Computed values

fluorinated monoclinic ZrO2(-111), with 18.0 F per nm², reaction Zr* + 4 F* + 2 SiH4(g) → Zr vacancy + ZrH2F2(g) + 2 SiH3F(g) at a top Zr atom (originally bonded to 6 F; already out on the surface, 6.4 Å from its lattice site), in a rebuilt form of the surface, 1.33 nm² cell by rev-vdW-DF2//r2SCAN+rVV10 (remark: r2SCAN+rVV10 missed its lab check on which materials etch; the surface has many rebuilt forms, and lower ones may exist; the surface is metastable, as it has a lower form) => total reaction energy per atom removed 4.36 eV